First-principles data

| formula | symmetry | functional | result |
|---|---|---|---|
| Zr2Nb4C3 | P-3m1 | PBEsol | average DOS within approximately ±0.2 eV of the Fermi level 0.626 states/eV per atom |
| Na2CdSnSe4 | I-42m | MACE-MPA-0 (machine-learned potential) | average volume per atom 26 Å3/atom |